GGA-PBEsol gives CuRuTaMg (F-43m) (remark: without LO-TO splitting) a highest Γ-point phonon frequency of 315 1/cm.

LDA gives TlY3 (Pm-3m) (+0.75% equibiaxial strain in (111)) (remark: without LO-TO splitting) a highest Γ-point phonon frequency of 178 1/cm.

EAM (force field) gives Cu5Mo (Cmmm) (remark: doubtful: it relaxed to a cell whose proportions differ from the given one's by over 8%; without LO-TO splitting) a highest Γ-point phonon frequency of 244 1/cm.

rev-vdW-DF2 predicts that Ba2SbTaO6 (R-3) (under an applied pressure of 6 GPa) (remark: without LO-TO splitting) has a highest Γ-point phonon frequency of 779 1/cm.

GFN1-xTB (tight binding) predicts that NbZr3Se8 (P-6m2) (remark: doubtful: it relaxed to a cell whose proportions differ from the given one's by over 8%; without LO-TO splitting) has a highest Γ-point phonon frequency of 230 1/cm.

GFN1-xTB (tight binding) predicts that Ga3Al2P4As (R3m) (remark: without LO-TO splitting) has a highest Γ-point phonon frequency of 401 1/cm.

HSE predicts that WTa6Si (Pm-3) (remark: without LO-TO splitting) has a highest Γ-point phonon frequency of 243 1/cm.

PET-OMAD-S (machine-learned potential) gives BeSnPSb (Cc) (remark: without LO-TO splitting) a highest Γ-point phonon frequency of 590 1/cm.

r²SCAN gives NiAgF4 (Cmmm) (remark: without LO-TO splitting) a highest Γ-point phonon frequency of 522 1/cm.

GGA-PBEsol gives Ga2Au3Ni3 (Pmmm) (remark: without LO-TO splitting) a highest Γ-point phonon frequency of 231 1/cm.

PET-OMat-S (machine-learned potential) gives Pt7Mn4 (P-1) (remark: not the ground state; without LO-TO splitting) a highest Γ-point phonon frequency of 235 1/cm.

vdW-DF2 predicts that TaSiC2 (P-4m2) (remark: without LO-TO splitting) has a highest Γ-point phonon frequency of 660 1/cm.

PET-OMAD-S+D3(BJ) (machine-learned potential) gives C7H11NO4 (P21) (under an applied pressure of 4 GPa) (remark: without LO-TO splitting) a highest Γ-point phonon frequency of 3387 1/cm.

PET-OMAD-S (machine-learned potential) predicts that Al4Pd3AgBa2 (P-4m2) (remark: without LO-TO splitting) has a highest Γ-point phonon frequency of 279 1/cm.

rVV10 predicts that C22H18Cl2N2Pd (P-1) (under an applied pressure of 4 GPa) (remark: without LO-TO splitting) has a highest Γ-point phonon frequency of 3159 1/cm.

SevenNet-l3i5+D3(BJ) (machine-learned potential) predicts that K2Ge2H4ICl (Pm) (remark: doubtful: it relaxed to a cell whose proportions differ from the given one's by over 8%; without LO-TO splitting) has a highest Γ-point phonon frequency of 1734 1/cm.

GGA-PBEsol gives CuCAsS (R3m) (remark: without LO-TO splitting) a highest Γ-point phonon frequency of 1294 1/cm.

PET-OMat-S (machine-learned potential) gives Sb2AsTe (R-3m) (remark: without LO-TO splitting) a highest Γ-point phonon frequency of 145 1/cm.

PET-OMat-S (machine-learned potential) predicts that Sn4Ag3ZnBa2 (P-4m2) (remark: without LO-TO splitting) has a highest Γ-point phonon frequency of 148 1/cm.

r²SCAN+D3(BJ) predicts that C10Br8N2 (P21/c) (under an applied pressure of 3 GPa) (remark: without LO-TO splitting) has a highest Γ-point phonon frequency of 2149 1/cm.

GGA-PBEsol predicts that MoCoY2O6 (R-3) (remark: not the ground state; without LO-TO splitting) has a highest Γ-point phonon frequency of 606 1/cm.

HSE predicts that SnCuAu2 (P4/mmm) (remark: without LO-TO splitting) has a highest Γ-point phonon frequency of 140 1/cm.

rVV10 gives C4H8I4Sn (P-421c) (under an applied pressure of 1.5 GPa) (remark: without LO-TO splitting) a highest Γ-point phonon frequency of 3095 1/cm.

MACE-MPA-0 (machine-learned potential) predicts that CrTi6Sb2 (Amm2) (remark: doubtful: it relaxed to a cell whose proportions differ from the given one's by over 8%; without LO-TO splitting) has a highest Γ-point phonon frequency of 232 1/cm.

N12 predicts that PbAl2BaO6 (R-3) (remark: without LO-TO splitting) has a highest Γ-point phonon frequency of 592 1/cm.

PET-MAD-S 1.6 (machine-learned potential) gives Pb4ZnSSe4 (I4/m) (remark: without LO-TO splitting) a highest Γ-point phonon frequency of 204 1/cm.

HSE predicts that TaV4Mo (Cmmm) (remark: without LO-TO splitting) has a highest Γ-point phonon frequency of 300 1/cm.

MACE-MPA-0 (machine-learned potential) gives Co3Ge2Te2 (R-3m) (remark: doubtful: it relaxed to a cell whose proportions differ from the given one's by over 8%; without LO-TO splitting) a highest Γ-point phonon frequency of 287 1/cm.

PET-MAD-S 1.6 (machine-learned potential) predicts that CuYGeS3 (P21/m) (remark: without LO-TO splitting) has a highest Γ-point phonon frequency of 310 1/cm.

SevenNet-l3i5 (machine-learned potential) predicts that Ga2YSb (P4/mmm) (remark: without LO-TO splitting) has a highest Γ-point phonon frequency of 122 1/cm.

PET-OMat-S (machine-learned potential) gives NbRu2Cu (P4/mmm) (remark: without LO-TO splitting) a highest Γ-point phonon frequency of 216 1/cm.

PET-OMat-S+D3(BJ) (machine-learned potential) predicts that C2H16Ga9N (P21) (remark: without LO-TO splitting) has a highest Γ-point phonon frequency of 3023 1/cm.